| Crystal | Space group | System | Method | Result |
|---|---|---|---|---|
| AlB2N3 | P63/mcm | sheet, 1 layer | r2SCAN+rVV10 | average nearest-neighbor distance 1.513 angstrom; height difference Δz between the highest and lowest atoms 0.000 angstrom; lattice parameter a 4.674 angstrom |
| orthorhombic GeSi5VW2 | No. 42 | (010) facet, film 13.6 angstroms in thickness | r2SCAN | average nearest-neighbor distance 2.532 angstrom; geometric slab thickness excluding atomic radii 11.49 angstrom; minimum distance between any two atoms 2.477 angstrom |
| trigonal Cd2S2SeSn | No. 156 | (11-20) facet, film 5.9 angstroms in thickness | r2SCAN | average nearest-neighbor distance 2.620 angstrom; geometric slab thickness excluding atomic radii 4.315 angstrom; minimum distance between any two atoms 2.522 angstrom |
| monoclinic ordered Hf0.5Ti0.5SeTe | No. 8 | two-dimensional (2D) nanosheet, 3L | r2SCAN+D3(BJ) | average nearest-neighbor distance 2.655 angstrom; height difference Δz between the highest and lowest atoms 16.53 angstrom; mean interlayer spacing ⟨d⟩ 6.498 angstrom |